First-principles data

When SrLa4P5 in Immm is calculated with r²SCAN+rVV10, the elastic constant (C11) is 113 GPa, the elastic constant (C12) is 32.7 GPa, the elastic constant (C13) is 64.7 GPa, the elastic constant (C22) is 144 GPa, the elastic constant (C23) is 33.2 GPa and the elastic constant (C33) is 111 GPa.
We ran DFT-r2SCAN on EuF6NaRb2 in I4/m and found that its other spins edge below the valence band top is 2.07 eV and its other spins edge above the conduction band bottom is 3.72 eV.
When C8H6BrNO3 in P-1 is calculated with r²SCAN+rVV10, the mean Bader charge (C) is 0.14 e, the mean Bader charge (H) is 0.12 e, the mean Bader charge (O) is -0.73 e, the mean Bader charge (N) is 0.37 e and the mean Bader charge (Br) is -0.08 e.
We ran r²SCAN with spin–orbit coupling on Cs2MgI3Br in Immm and found that its r2SCAN gap with the coupling is 3.44 eV.
When BaFe4Sb2O12 in I4/m is calculated with r²SCAN+U (remark: elastically unstable), the elastic constant (C16) is -27.1 GPa.
When Ca3CuIn3Sn2 in P-62m is calculated with DFT-r2SCAN, the unscreened plasma energy of free electrons is 3.22 eV, the least unscreened plasma energy over polarisations is 3.00 eV, the lowest plasmon is 11.95 eV, the plasmonic quality −ε1/ε2 at 633 nm is 0.31, the sunlight absorbed by an opaque piece is 40 % and the daylight through a 10 nm film is 19 %.
When Ca2LaMg5 in I4/mmm is calculated with DFT-r2SCAN, the nearest neighbours (La–Mg) is 3.29 Å, the nearest neighbours (Mg–Mg) is 3.29 Å and the nearest neighbours (Ca–Mg) is 3.34 Å.
When FeMn3 in Pmmm is calculated with DFT-r2SCAN, the bulk modulus is 85 GPa.
We ran DFT-r2SCAN on Sc3Rh in Pnma and found that its electrons per atom (filled shells, Sc 3d) is 1.8, its band centre from the Fermi level (filled shells, Sc 3d) is -1.63 eV, its electrons per atom (filled shells, Rh 4d) is 8.4 and its band centre from the Fermi level (filled shells, Rh 4d) is -3.05 eV.
We ran DFT-r2SCAN on Cu3Hf2Sc3 in Immm and found that its formation energy is -0.15 eV per atom.
When GaIn8Sn2 in Immm is calculated with DFT-r2SCAN, the field gradient Vzz (Ga) is -2.26 ×10²¹ V/m², the field gradient's asymmetry (Ga) is 0.15, the quadrupole coupling size (Ga) is 9.33 MHz, the highest NQR line (Ga) is 4.68 MHz, the field gradient Vzz (Sn) is 2.67 ×10²¹ V/m² and the field gradient's asymmetry (Sn) is 0.94.
We ran DFT-r2SCAN on ScPdAl4 in Cmcm and found that its elastic constant (C11) is 162 GPa, its elastic constant (C12) is 65.5 GPa, its elastic constant (C13) is 78.7 GPa, its elastic constant (C22) is 212 GPa, its elastic constant (C23) is 76.7 GPa and its elastic constant (C33) is 129 GPa.
When C32H32CuN2O10 in P-1 is calculated with r²SCAN+rVV10, the electron density of states mass is 2.7 m_e, the effective density of conduction states at 300 K is 1.1e+20 per cm³, the distance to the next conduction band of its spin is 0.21 eV, the distance to the conduction bottom of the other spin is 0.03 eV, the hole density of states mass is 9.3 m_e and the effective density of valence states at 300 K is 7.1e+20 per cm³.
When CeCu2Si2Y in P-3m1 is calculated with DFT-r2SCAN, the mean Bader charge (Ce) is 1.51 e, the mean Bader charge (Y) is 1.76 e, the mean Bader charge (Cu) is -0.59 e and the mean Bader charge (Si) is -1.05 e.
We ran DFT-r2SCAN on IrO4Rh in Cmmm and found that its interband ε2 (0.5 eV) is 42, its interband ε2 (0.75 eV) is 13, its interband ε2 (1 eV) is 8.3, its interband ε2 (1.25 eV) is 7.2, its interband ε2 (1.5 eV) is 6.5 and its interband ε2 (2 eV) is 4.6.
We ran DFT-r2SCAN on Au2Cu3Ni in Cmmm and found that its unscreened plasma energy of free electrons is 6.00 eV, its least unscreened plasma energy over polarisations is 5.61 eV, its plasmonic quality −ε1/ε2 at 633 nm is 0.79, its sunlight absorbed by an opaque piece is 30 %, its daylight through a 10 nm film is 29 % and its width of hyperbolic range is 0.00 eV.
When La2SrTe3 in P-3m1 is calculated with r²SCAN+rVV10, the wavelength (dip in reflectance) is 500 nm and the reflectance (dip in reflectance) is 14 %.
When BrClORb4 in Cmcm is calculated with r²SCAN+rVV10, the electron density of states mass is 0.43 m_e, the effective density of conduction states at 300 K is 7.2e+18 per cm³, the distance to the next conduction band is 1.61 eV, the hole mass is 1.4 m_e, the hole density of states mass is 5.8 m_e and the effective density of valence states at 300 K is 3.5e+20 per cm³.
We ran r²SCAN+rVV10 on Ag2GeTe4 in I-42m and found that its mean Bader charge (Ag) is 0.09 e, its mean Bader charge (Ge) is 0.42 e and its mean Bader charge (Te) is -0.15 e.
When AsIrNaO6 in P-31c is calculated with DFT-r2SCAN, the energy above hull is 56 meV/atom, the cohesive energy is 4.30 eV/atom, the density is 5.81 g/cm³ and the formation energy with spin-orbit coupling is -1.180 eV/atom.
We ran DFT-r2SCAN on Ti(SO4)2·2H2O in P2_1/c and found that its r2SCAN gap without the coupling is 2.84 eV.
When Fe5Ir in P4/mmm is calculated with DFT-r2SCAN, the bulk modulus is 202 GPa.
When Ag3CuS2 in R-3m is calculated with r²SCAN+rVV10, the field gradient Vzz (Ag) is -22.0 ×10²¹ V/m², the field gradient's asymmetry (Ag) is 0.06, the field gradient Vzz (Cu) is -11.3 ×10²¹ V/m², the field gradient's asymmetry (Cu) is 0.00, the quadrupole coupling size (Cu) is 59.9 MHz and the highest NQR line (Cu) is 30.0 MHz.
We ran DFT-HSE06 on Br6PuRbSn in P1 and found that its theoretical band gap is 3.21 eV.
When Gd4TiO4Te4 in C2/m is calculated with DFT-HSE06, the theoretical band gap is 0.07 eV.
We ran r²SCAN+rVV10 on FeRb2Se3 in Cmcm and found that its largest spin moment within a sphere is 3.41 μB.
When F5ThTl in P2_1/c is calculated with DFT-r2SCAN, the electrons per atom (filled shells, Tl 6s) is 1.9, the band centre from the valence band top (filled shells, Tl 6s) is -1.49 eV, the electrons per atom (filled shells, Tl 6p) is 0.4, the band centre from the valence band top (filled shells, Tl 6p) is -2.78 eV, the electrons per atom (filled shells, Th 6d) is 1.1 and the band centre from the valence band top (filled shells, Th 6d) is -3.64 eV.
When CoGe13PSi17 in Pm is calculated with DFT-r2SCAN, the nearest neighbours (Co–P) is 2.22 Å, the nearest neighbours (Co–Si) is 2.22 Å, the nearest neighbours (Si–P) is 2.29 Å, the nearest neighbours (Si–Si) is 2.34 Å and the nearest neighbours (Ge–Si) is 2.39 Å.
When carbon tetrafluoride in C2/c is calculated with r²SCAN+rVV10 shifted to the HSE06 gap, the onset of direct absorption at 1 per μm is 12.96 eV, the theoretical onset above band gap is 0.81 eV, the onset of direct absorption at 10 per μm is 13.29 eV, the direct absorption at 589 nm is 0.00 per μm and the efficiency of an ideal solar cell 0.5 μm thick by direct absorption is 0.0 %.
When Co8NiY3 in R-3m is calculated with DFT-r2SCAN, the log moment slope with log volume is 0.87 and the hydrostatic bulk modulus is 115 GPa.
When C15H17NO in P2_1 is calculated with r²SCAN+rVV10, the quadrupole coupling size (N) is 4.43 MHz and the highest NQR line (N) is 3.53 MHz.
We ran DFT-r2SCAN on BaMg17Y in R3m and found that its nearest neighbours (Mg–Mg) is 2.99 Å, its nearest neighbours (Y–Mg) is 3.50 Å and its nearest neighbours (Ba–Mg) is 3.70 Å.